Simulation summary

| Crystal | Symmetry | System | Theory | Remark | Result |
|---|---|---|---|---|---|
| FeCo2Pt2Pd3 | P4/nmm | 2 + 2 superlattice | SOGGA | - | net spin moment 1.00 μB/atom |
| cubic aluminum monoselenide | Fm-3m, cubic | - | PBEsol | - | volume per atom 19.7 A^3/atom |
| Ca2Mg4Se3S3 | P2/c | 2 + 2 superlattice | LDA | doubtful: it includes the strain energy of another functional's geometry | formation energy -1.76 eV/atom |
| trigonal Na2TiAlTe4 | P-3m1, trigonal | superlattice with a 2 + 2 repeat | vdW-DF2 | - | volume per atom 29.3 A^3/atom |